MnNiCl₂Br₂ (C2/m)
functional: GGA-PBE
theoretical band gap: 0.23 eV